Computed values

Crystal & Space group & Case & Functional & Result & experimental value \\
\hline
Ti2Ni3Bi3 & P4/mmm & - & r²SCAN+rVV10 & density 9.41 g/cm³; energy above competing phases 177 meV/atom; cohesive energy 4.16 eV/atom; states at Fermi level 0.67 per eV per atom & - \\
BiRhO3 (bismuth rhodium oxide) & Pnma, #62 & - & r2SCAN & density 9.82 g/cm³; energy above competing phases 26 meV/atom; cohesive energy 4.32 eV/atom & - \\
Ta-V-In compound TaV2In & Fm-3m, #225 & - & r2SCAN & density 9.80 g/cm³; energy above competing phases 1 meV/atom; cohesive energy 5.04 eV/atom & - \\
MoAl3Si2O10 & Pm, #6 & - & r2SCAN & density 3.69 g/cm³; energy above competing phases 49 meV/atom; cohesive energy 6.32 eV/atom & - \\
ZrMn4Si2 (zirconium manganese silicide) & P4_2/mnm, #136 & - & r2SCAN & density 6.14 g/cm³; energy above competing phases 39 meV/atom; cohesive energy 4.44 eV/atom; states at Fermi level 0.49 per eV per atom & - \\
Sc2SiTe5 & P-1, #2 & - & r²SCAN+rVV10 & density 5.16 g/cm³; energy above competing phases 108 meV/atom; cohesive energy 4.07 eV/atom; states at Fermi level 0.04 per eV per atom & - \\
scandium(III) telluride & R-3c, #167 & - & r²SCAN+rVV10 & density 5.22 g/cm³; energy above competing phases 37 meV/atom; cohesive energy 4.59 eV/atom & Sc2Te3 (Sc2Te3 type, rhombohedral, R-3m): density = 5.26 g/cm³ (298 K); Sc2Te3 (phase not stated): cohesive energy = 4.38 eV per atom (heats of formation) \\
Ba3MgTe4 (barium magnesium telluride) & P2_1/m, #11 & - & r2SCAN & density 4.96 g/cm³; energy above competing phases 15 meV/atom; cohesive energy 3.95 eV/atom & - \\
Nb-Au-Sn compound NbAuSn2 & P6/mmm, #191 & - & r2SCAN & density 9.39 g/cm³; energy above competing phases 189 meV/atom; cohesive energy 4.06 eV/atom; states at Fermi level 0.60 per eV per atom & - \\
Ba$_{23}$Ca$_{17}$O$_{40}$ (barium calcium oxide) & P3, trigonal & spin-paired calculation & r2SCAN & density 5.02 g/cm³; cohesive energy 5.34 eV/atom & - \\
ZrMo2O6 (zirconium molybdenum oxide) & P2_1/c, #14 & - & r2SCAN & density 6.09 g/cm³; energy above competing phases 114 meV/atom; cohesive energy 6.32 eV/atom & - \\
NiFeHfO5 & Pbam & - & r²SCAN+U & density 7.67 g/cm³ & - \\
Ag2AlO4B & P2_1/c, #14 & - & r2SCAN & density 5.05 g/cm³; energy above competing phases 68 meV/atom; cohesive energy 5.23 eV/atom & - \\
V-Mn-Fe compound V3Mn2Fe & P-3m1, #164 & - & PBEsol & density 7.76 g/cm³; energy above competing phases 6 meV/atom; states at Fermi level 0.77 per eV per atom & - \\
TiW3Si2 (titanium tungsten silicide) & Fmm2, #42 & - & r2SCAN & density 12.47 g/cm³; energy above competing phases 48 meV/atom; cohesive energy 6.64 eV/atom; states at Fermi level 0.71 per eV per atom & - \\
LuFe3CoB (lutetium iron cobalt boride) & P6/mmm, #191 & - & r2SCAN & density 8.94 g/cm³; energy above competing phases 100 meV/atom; cohesive energy 5.07 eV/atom; states at Fermi level 0.46 per eV per atom & - \\
AlTiTaN4 & Imma & - & r2SCAN & density 6.73 g/cm³; cohesive energy 6.45 eV/atom; states at Fermi level 0.045 per eV per atom & - \\
Cu3PdSbSe5 & P212121 & - & r²SCAN+rVV10 & density 6.32 g/cm³; energy above competing phases 13 meV/atom; cohesive energy 3.57 eV/atom; states at Fermi level 0.57 per eV per atom & - \\
BeSn2N2 (beryllium tin nitride) & P2_1, #4 & - & r²SCAN+rVV10 & density 6.44 g/cm³; energy above competing phases 69 meV/atom; cohesive energy 4.45 eV/atom; states at Fermi level 0.11 per eV per atom & - \\
La-Zr-Ta compound La3Zr5Ta2 & P2/m, #10 & - & r2SCAN & density 7.95 g/cm³; energy above competing phases 221 meV/atom; cohesive energy 5.40 eV/atom; states at Fermi level 1.21 per eV per atom & - \\
CsTaTe3 (cesium tantalum telluride) & P6_3mc, #186 & - & HSEsol & density 6.54 g/cm³; energy above competing phases 16 meV/atom & - \\
Ga3ZrO6 (gallium zirconium oxide) & C2/m, #12 & - & r2SCAN & density 4.75 g/cm³; energy above competing phases 143 meV/atom; cohesive energy 5.50 eV/atom & - \\
Cr4CoAlB4 (chromium cobalt aluminum boride) & Pmm2, #25 & - & r2SCAN & density 6.19 g/cm³; energy above competing phases 50 meV/atom; cohesive energy 5.10 eV/atom; states at Fermi level 0.41 per eV per atom & - \\
Y2GeTe4 & Cm & - & r²SCAN+rVV10 & density 5.55 g/cm³; energy above competing phases 23 meV/atom; cohesive energy 4.45 eV/atom & - \\
NaMnC (sodium manganese carbide) & P4/nmm, #129 & - & r2SCAN & density 3.81 g/cm³; energy above competing phases 221 meV/atom; cohesive energy 3.79 eV/atom; states at Fermi level 0.08 per eV per atom & - \\
Co2Te3 (cobalt telluride) & R-3, #148 & - & r²SCAN+rVV10 & density 8.02 g/cm³; energy above competing phases 29 meV/atom; cohesive energy 3.64 eV/atom; states at Fermi level 0.26 per eV per atom & - \\
Th-Mn-Co-Sn compound ThMnCoSn2 & P4/nmm, #129 & - & r2SCAN & density 9.18 g/cm³; energy above competing phases 113 meV/atom; cohesive energy 4.37 eV/atom; states at Fermi level 0.52 per eV per atom & - \\
Zn2Sr2SiN4 & I-42m, #121 & - & r2SCAN & density 4.44 g/cm³; energy above competing phases 290 meV/atom; cohesive energy 3.94 eV/atom & - \\
La2SnO5 (lanthanum tin oxide) & Pna2_1, #33 & - & r²SCAN+rVV10 & density 6.92 g/cm³; energy above competing phases 82 meV/atom; cohesive energy 6.34 eV/atom & - \\
Ta3Fe2Si (tantalum iron silicide) & C2/m, #12 & - & r2SCAN & density 13.03 g/cm³; energy above competing phases 50 meV/atom; cohesive energy 6.62 eV/atom; states at Fermi level 0.72 per eV per atom & - \\
In2WO3 & Cmcm & no spin & r2SCAN & density 6.54 g/cm³; cohesive energy 5.02 eV/atom; states at Fermi level 0.178 per eV per atom & - \\
Si2Bi2Se & P2_1/m, #11 & - & r²SCAN+rVV10 & density 6.67 g/cm³; energy above competing phases 61 meV/atom; cohesive energy 3.58 eV/atom; states at Fermi level 0.08 per eV per atom & - \\